* double perovskite Ba2InSbO6: r2SCAN+rVV10 volume per atom 14.1 Å³/atom
* Fe5Al6 (100) (space group Immm, orthorhombic): r2SCAN meta-GGA surface formation energy 1.69 J m-2
* BiMnGaO5 (space group Pbam, orthorhombic): r2SCAN+U enthalpy of formation -1.83 eV/atom
* YScAl2C2O2 (space group R-3m, rhombohedral): r2SCAN meta-GGA enthalpy of formation -1.89 eV/atom
* K3V5O14 (space group P31m, trigonal): r2SCAN+rVV10 magnetic moment per atom 0.00 μB per atom
* Cd3BeTe4 (space group P-43m): r2SCAN+rVV10 with the gap of HSE06, with independent particles imaginary part of the film's refractive index at 633 nm 0.00, thin-film refractive index (n) at λ = 633 nm 2.96
* KInTe2 (space group I4/mcm): r2SCAN+rVV10, averaged at 300 K average hole effective mass 0.69 m_e
* LiInSi2O6 clinopyroxene: r2SCAN meta-GGA enthalpy of formation -2.66 eV/atom
* SiS (space group Cmc21): r2SCAN+D4 volume per atom 22.3 Å³/atom
* Ta2N (space group P-31m): the Boltzmann equation for a metal (on r2SCAN's electron-phonon coupling, with PBEsol's spin-orbit correction) electron λ_mfp (300 K, r2SCAN, any SOC correction applied) 5.4 nm, intrinsic (phonon-limited) resistivity ρe-ph at T = 300 K (r²SCAN plus SOC correction, if any) 32.83 micro-ohm cm, 300 K resistivity of 8-nm-wide square nanowires from r2SCAN, corrected for spin-orbit interaction where applicable 29.3 micro-ohm cm, τ_Drude(300 K) 9.9 fs, r2SCAN electrical resistivity anisotropy ratio (max/min, including any SOC correction) 2.26, minimum over directions of the phonon-limited resistivity ρ at 300 K (r2SCAN, with SOC correction if any) 20.62 micro-ohm cm
* Sc5Ge2 (space group C2/c, monoclinic): r2SCAN meta-GGA (remark: the magnetic order is undecided) largest site-resolved magnetic moment 0.30 μB, μ_0M_s 0.00 T, absolute spin polarisation at the Fermi level 0.00 %, energy of the lowest non-ferromagnetic order relative to the ferromagnetic state -3 meV per magnetic atom
* Na2Cu5Ge4O14 (space group P-1, triclinic): Boltzmann equation in r2SCAN+U (remark: without scattering by spins) lattice thermal conductivity anisotropy κ_max/κ_min at 300 K (r2SCAN+U, BTE) 4.00, lowest directional κL at 300 K (r2SCAN+U, phonon BTE) 1.14 W m-1 K-1, isotropically averaged lattice contribution to the thermal conductivity at 300 K (DFT+U, r2SCAN functional) 3.11 W m-1 K-1
* Sc2Si (space group Pnma, orthorhombic): r2SCAN meta-GGA enthalpy of formation -0.66 eV/atom
* thortveitite (Sc2Si2O7) (space group C2/m, monoclinic): r2SCAN+rVV10 bulk modulus B0 175 GPa
* Ti4TaAl3 (space group P4/mmm, tetragonal): r2SCAN meta-GGA shear modulus 54 GPa, tensile modulus 142 GPa
* AgCuCdSiS4 (space group I-4, tetragonal): AMSET (on HSE06's bands) electron mobility in the photodiode 174.1 cm²/Vs, μp in the photodiode 16.5 cm²/Vs
* MgHgZn2S4 (space group I-4, tetragonal): r2SCAN meta-GGA shear modulus 25 GPa, tensile modulus 67 GPa
* NiAuIn4 (001) (space group P4/mmm, tetragonal), no spin: r2SCAN meta-GGA surface formation energy 0.90 J m-2
* ScCr(BO3)2 (space group R-3): r2SCAN meta-GGA density ρ 3.82 g/cm3, energy relative to the most stable decomposition products 3 meV atom⁻¹, cohesion energy 6.59 eV/atom
* Zr2TaC3 (space group C2/m, monoclinic): r2SCAN meta-GGA shear modulus 200 GPa, tensile modulus 481 GPa
* tetradymite (Bi2Te2S), temperature: 300: Boltzmann equation in the hybrid HSE06+D3 (remark: k-mesh untested) average κL at 300 K (HSE06, BTE) 2.59 W m-1 K-1, LTC in the most thermally resistive direction at 300 K from the phonon Boltzmann equation at the HSE06 level 1.473 W m-1 K-1, κL,max/κL,min at 300 K (HSE06, BTE) 2.14
* LaIrSn (space group P-62m, hexagonal): r2SCAN, from the optical spectrum Drude plasma frequency 2.72 eV
* Mg2TaAlB8 (space group P6/mmm, hexagonal): r2SCAN meta-GGA enthalpy of formation -0.36 eV/atom
* Na3Ag (space group Pmmn): r2SCAN meta-GGA volume per atom 26.7 Å³/atom
* ZrGe2O6 (space group P-31m, trigonal): HSE06 hybrid DFT HSE06 Fermi surface complexity factor for electrons 6.8, smallest principal electron effective mass (HSE06) 0.95 m_e, me* (HSE06, heaviest direction) 1.23 m_e, min[E_CB2(k) − E_CB1(k)] for k near the CBM (HSE06) 0.03 eV, assured Fermi surface complexity factor for electrons from HSE06 4.1, assured electron density-of-states effective mass (HSE06) 2.74 m_e
* La2Ni3ZnSi4 (space group P-4m2, tetragonal), spin-orbit: if heavy: isotropic Eliashberg theory in r2SCAN superconducting Tc within the isotropic approximation to Eliashberg theory 0.1 K
* RaSrCu2O4 (space group P4/mmm, tetragonal): r2SCAN+U (remark: without scattering by spins) a-axis lattice thermal conductivity κ_lat at 300 K (r2SCAN+U, phonon BTE) 6.52 W m-1 K-1, b-axis κL at 300 K from the phonon BTE with r2SCAN+U 6.52 W m-1 K-1, c-axis lattice thermal conductivity at 300 K from the Boltzmann transport equation with r2SCAN+U 2.75 W m-1 K-1, lattice thermal conductivity along the most conductive direction at 300 K (BTE, r2SCAN+U) 6.52 W m-1 K-1, average lattice thermal conductivity of the isotopically pure crystal at 300 K (BTE, r2SCAN+U) 5.29 W m-1 K-1
* CsGaS2-mC16: r2SCAN meta-GGA density ρ 3.51 g/cm3, energy relative to the most stable decomposition products 12 meV atom⁻¹, cohesion energy 3.61 eV/atom
* AgCuHgGeTe4 (space group I-4, tetragonal): Boltzmann equation in r2SCAN+rVV10 (remark: without scattering by electrons) max-to-min anisotropy ratio of the phonon thermal conductivity at 300 K from r²SCAN BTE calculations 1.01, lattice thermal conductivity along the least conductive direction at 300 K (BTE, r2SCAN) 1.28 W m-1 K-1, directionally averaged lattice thermal conductivity κL at 300 K from the r2SCAN phonon BTE 1.29 W m-1 K-1
* CuAlSeS (space group Cc, monoclinic), temperature: 600, carriers: holes, doping: 19: r2SCAN meta-GGA longitudinal elastic stiffness given to AMSET 127 GPa
* hexagonal Pd2Ge (space group P-62m): linear response in PBEsol electron-phonon coupling parameter λel-ph 0.29
* Ag2HgGeSe2S2 (20-1) (space group C2, monoclinic): r2SCAN meta-GGA (remark: perhaps lowered by a distortion) surface formation energy 0.31 J m-2